First-principles data

Zr5Bi2As [I4/mcm], no spin
functional: r2SCAN+rVV10
theoretical density: 9.06 g/cm³
cohesive energy: 5.42 eV/atom
density of states at the Fermi energy: 0.781 per eV per atom

PON [P1]
functional: DD-r2SCANH
minimum direct energy gap less the fundamental gap with the dielectric-dependent hybrid DD-r²SCANH: 0.07 eV

LiFe2Al [I4/mmm]
functional: r2SCAN
E_f: 0.02 eV/atom

La3Rh2Ge4 [C2/m]
functional: r2SCAN
E_f: -0.95 eV/atom